## Ti-Au compound Ti3Au in I4/mmm, in the unit cell of Ti3Cu
OFR2 results
density of states within about 0.2 eV of the Fermi level: 1.271 states/eV per atom

## V3Te2 in I4/mmm
r²SCAN+rVV10 results
density of states within about 0.2 eV of the Fermi level: 0.739 states/eV per atom

## Sc3AuGa2AlGe2 in Amm2
HSE06 results
density of states within about 0.2 eV of the Fermi level: 0.326 states/eV per atom

## Rh-Pt-Zn compound RhPt2Zn in Cmmm, -1.5% biaxial strain parallel to (001)
PBEsol results
density of states within about 0.2 eV of the Fermi level: 0.775 states/eV per atom
mean Fermi velocity: 5.004 10⁵ m/s
mean in-plane stress, positive in tension: -7.008 GPa

## Li-Ag-Cu compound Li5AgCu4 in Cmmm, -1.5% [100] uniaxial strain
mBEEF results
density of states within about 0.2 eV of the Fermi level: 0.297 states/eV per atom

## Zr-Ta-Nb compound ZrTa2Nb3 in P4/mmm
MS1 results
density of states within about 0.2 eV of the Fermi level: 1.464 states/eV per atom

## Ta-Nb-Rh compound TaNb2Rh3 in P4/mmm
HSE06 results
density of states within about 0.2 eV of the Fermi level: 0.678 states/eV per atom

## Zr2VMo2 in R-3m, on the lattice of Ti2VMo2
r2SCAN results
density of states within about 0.2 eV of the Fermi level: 0.943 states/eV per atom

## Cu-Zn-Al compound CuZn2Al in Pmmn
SG4 results
density of states within about 0.2 eV of the Fermi level: 0.202 states/eV per atom

## Nb-Ru-Ir-Mo compound NbRuIrMo in Pmmm
HSEsol results
density of states within about 0.2 eV of the Fermi level: 0.756 states/eV per atom
mean Fermi velocity: 6.404 10⁵ m/s
shear modulus (Hill average): 120.8 GPa
Young's modulus (Hill average): 321.4 GPa
Poisson's ratio (Hill average): 0.331
longitudinal speed of sound in a polycrystal: 5.919 km/s

## strontium calcium bromide SrCaBr2 in R-3m
r2SCAN results
density of states within about 0.2 eV of the Fermi level: 0.560 states/eV per atom
mean Fermi velocity: 3.170 10⁵ m/s

## GeNb2GaSb2 in P-4m2
rev-vdW-DF2 results
density of states within about 0.2 eV of the Fermi level: 0.366 states/eV per atom

## La2PtPdP2 in P-6m2, -2% biaxial strain in the (0001) plane
LDA results
density of states within about 0.2 eV of the Fermi level: 0.478 states/eV per atom
mean in-plane stress, positive in tension: -5.186 GPa

## VCrNi8 in P4/m, +2.4% biaxial strain in the (001) plane
mBEEF results
density of states within about 0.2 eV of the Fermi level: 1.139 states/eV per atom
energy relative to the unstrained cell: 8.553 meV/atom
mean in-plane stress, positive in tension: 4.825 GPa

## InSn2Sb in R3m
HSE06 results
density of states within about 0.2 eV of the Fermi level: 0.416 states/eV per atom
mean Fermi velocity: 10.57 10⁵ m/s

## Sn5S2Se2Te in R3m, on the lattice of Ge5S2Se2Te
revTPSS results
density of states within about 0.2 eV of the Fermi level: 0.184 states/eV per atom

## Ti-Au compound TiAu5 in Cmmm, at a pressure of 10 GPa
BLYP results
density of states within about 0.2 eV of the Fermi level: 0.713 states/eV per atom
spin polarisation near the Fermi level: 26.95 %
largest spin moment on one atom: 0.534 μB

## L1₁-ordered PtCu, at a pressure of 9 GPa
LDA results
density of states within about 0.2 eV of the Fermi level: 0.391 states/eV per atom
mean Fermi velocity: 7.881 10⁵ m/s

## Cd2SnPbGe2P2As2 in P1, -0.8% biaxial strain parallel to (100)
rVV10 results
density of states within about 0.2 eV of the Fermi level: 0.111 states/eV per atom

## Y-Au-In compound Y3Au2In in P4/mmm, -1% biaxial strain parallel to (100)
MS-B86bl results
density of states within about 0.2 eV of the Fermi level: 0.578 states/eV per atom
energy relative to the unstrained cell: 1.793 meV/atom
mean in-plane stress, positive in tension: -1.098 GPa

## Ta-W compound TaW4 in I4/mmm
LDA results
density of states within about 0.2 eV of the Fermi level: 0.327 states/eV per atom

## Zr-Mg-In compound Zr2MgIn in Pmmm, in the unit cell of Zr2ZnIn
r2SCAN results
density of states within about 0.2 eV of the Fermi level: 0.722 states/eV per atom
mean Fermi velocity: 3.208 10⁵ m/s
Drude plasma energy (mean over directions): 3.797 eV
resistivity times mean free path, ρλ (mean over directions): 14.92 10⁻¹⁶ Ω m²

## Ca-Mg-Pd compound Ca2Mg3Pd in R-3m
r²SCAN+SOC results
remark: doubtful
density of states within about 0.2 eV of the Fermi level: 0.525 states/eV per atom

## Pd-Co-Sn compound PdCo2Sn4 in R-3m
PBEsol results
density of states within about 0.2 eV of the Fermi level: 0.589 states/eV per atom
shear modulus (Hill average): 50.76 GPa
Young's modulus (Hill average): 133.6 GPa
elastic constant C11: 169.9 GPa
elastic constant C12: 99.81 GPa
elastic constant C13: 90.35 GPa

## Pd-Al compound Pd8Al in I4/mmm
PBEsol results
density of states within about 0.2 eV of the Fermi level: 1.072 states/eV per atom
shear modulus (Hill average): 56.70 GPa
Young's modulus (Hill average): 155.4 GPa
elastic constant C11: 300.2 GPa
elastic constant C12: 118.9 GPa
elastic constant C13: 180.4 GPa

## B19 VPt in Pmma, +0.8% [010] uniaxial strain
MGGAC results
density of states within about 0.2 eV of the Fermi level: 1.026 states/eV per atom
mean Fermi velocity: 3.195 10⁵ m/s

## Ru-Al-Ni compound Ru2AlNi in Pmm2
HSE06 results
density of states within about 0.2 eV of the Fermi level: 0.385 states/eV per atom
mean Fermi velocity: 5.093 10⁵ m/s

## Zr-Mg-Al compound Zr2MgAl in Pmmm, in the unit cell of Zr2ZnAl
r2SCAN results
density of states within about 0.2 eV of the Fermi level: 0.726 states/eV per atom
mean Fermi velocity: 3.375 10⁵ m/s
Drude plasma energy (mean over directions): 3.896 eV
resistivity times mean free path, ρλ (mean over directions): 13.29 10⁻¹⁶ Ω m²

## Ni-Pt compound NiPt3 in Pm-3m, in the unit cell of TaPt3
PBEsol results
density of states within about 0.2 eV of the Fermi level: 1.773 states/eV per atom
mean Fermi velocity: 2.708 10⁵ m/s
largest spin moment on one atom: 0.829 μB

## Sn3Ge2Si3 in P3m1, at 1 GPa
r2SCAN results
density of states within about 0.2 eV of the Fermi level: 0.147 states/eV per atom

## calcium copper nitride Ca2CuN2 in I4/mmm
rSCAN results
density of states within about 0.2 eV of the Fermi level: 0.679 states/eV per atom

## Nb-W compound Nb4W in I4/m
vdW-DF3-opt2 results
density of states within about 0.2 eV of the Fermi level: 1.142 states/eV per atom